Calculated properties

compound	space group	functional	result
TiNbSi	I4mm, No. 107	HISS	density of states within about 0.2 eV of the Fermi level 0.710 states/eV per atom; mean Fermi velocity 3.108 10⁵ m/s
ZrTiBSe	P-6m2, No. 187	DFT-r2SCAN	density of states within about 0.2 eV of the Fermi level 0.475 states/eV per atom